Calculated properties

1. InGaZnO4 in the amorphous state, O atom (bonded to 2 In, 1 Ga and 1 Zn; 3.62 Å from the defect) at interstitial H (charge -1; as a hydroxyl; nearest metals Zn at 2.2 Å, Zn at 2.4 Å, In at 2.8 Å, Ga at 2.9 Å and Zn at 3.1 Å): r²SCAN (remark: such values missed their lab check; a learned potential made the glass; metals trap two of the electrons, and in HSE06 such forms are almost never as stable as charge +1; includes a lasting rearrangement of the glass) NQCC C_Q for ¹⁷O -2.70 MHz, electric field gradient asymmetry parameter 0.79